DFT results

- Sc$_4$SbTe$_4$ (space group No. 12): r2SCAN+rVV10 reflectance (450 nm) 38 %, reflectance (550 nm) 37 %, reflectance (633 nm) 37 %, reflectance (650 nm) 37 %
- Au$_2$Mg$_2$Y (space group No. 11): DFT (r2SCAN) reflectance (450 nm) 53 %, reflectance (550 nm) 57 %, reflectance (633 nm) 63 %, reflectance (650 nm) 64 %
- Rh$_6$MoMg (space group No. 123): DFT (r2SCAN) reflectance (450 nm) 71 %, reflectance (550 nm) 72 %, reflectance (633 nm) 69 %, reflectance (650 nm) 69 %
- Sr2Pd3In2 (space group C2/m): DFT (r2SCAN) reflectance (450 nm) 50 %, reflectance (550 nm) 51 %, reflectance (633 nm) 59 %, reflectance (650 nm) 61 %
- Sn$_2$Zn$_3$Ru$_2$ (space group No. 62): DFT (r2SCAN) reflectance (450 nm) 44 %, reflectance (550 nm) 44 %, reflectance (633 nm) 42 %, reflectance (650 nm) 42 %
- AuSc (space group No. 63): DFT (r2SCAN) reflectance (450 nm) 38 %, reflectance (550 nm) 52 %, reflectance (633 nm) 64 %, reflectance (650 nm) 64 %
- Pt$_4$PdLa$_2$Si$_3$ (space group No. 115): DFT (r2SCAN) reflectance (450 nm) 45 %, reflectance (550 nm) 50 %, reflectance (633 nm) 49 %, reflectance (650 nm) 49 %
- Cu5ZnAl2 (space group I4/mmm): DFT (r2SCAN) reflectance (450 nm) 54 %, reflectance (550 nm) 47 %, reflectance (633 nm) 67 %, reflectance (650 nm) 73 %
- CoMnScSi$_2$ (space group No. 119): DFT (r2SCAN) reflectance (450 nm) 45 %, reflectance (550 nm) 47 %, reflectance (633 nm) 51 %, reflectance (650 nm) 51 %
- Y6SbP2Se3 (space group C2/m): DFT (r2SCAN) reflectance (450 nm) 27 %, reflectance (550 nm) 21 %, reflectance (633 nm) 16 %, reflectance (650 nm) 15 %
- hexagonal Laves phase Fe$_2$Sc (space group No. 194): DFT (r2SCAN) reflectance (450 nm) 52 %, reflectance (550 nm) 56 %, reflectance (633 nm) 57 %, reflectance (650 nm) 57 %
- AuRhSr$_4$ (space group No. 123): DFT (r2SCAN) reflectance (450 nm) 57 %, reflectance (550 nm) 58 %, reflectance (633 nm) 64 %, reflectance (650 nm) 64 %